Simulation summary

r2SCAN+rVV10 gives P63/mmc Ru(0001) on R-3m Ba2NF(0001) a minimum distance across the interface d_min of 2.21 Å and an interface dipole Δ of 2.41 eV. r2SCAN+rVV10 gives the NbAs(101) [I4_1md]/CuNbO3(110) [C2/m] interface a minimum distance across the interface d_min of 2.02 Å and an interface dipole Δ of -0.311 eV. r2SCAN+rVV10 gives the Co2MnGe(100) [Fm-3m]/AlP(100) [F-43m] interface, lattice match 2 a minimum distance across the interface d_min of 2.23 Å and an interface dipole Δ of 0.374 eV. r2SCAN+rVV10 gives the NiSi(111) [Pnma]/SnF3(100) [Fm-3m] interface a minimum distance across the interface d_min of 1.96 Å and an interface dipole Δ of -1.24 eV.